| Formula | Space group | Functional | Result |
|---|---|---|---|
| monoclinic InSe | No. 12 | HSE06 + spin-orbit coupling | Seebeck coefficient S (undoped, DOS scattering, 900 K) -268 μV K⁻¹ |
| Ag2HgSiTeSe3 | No. 8 | HSE06 + spin-orbit coupling | Seebeck coefficient S (undoped, DOS scattering, 600 K) -653 μV K⁻¹; Seebeck coefficient S (undoped, DOS scattering, 900 K) -423 μV K⁻¹ |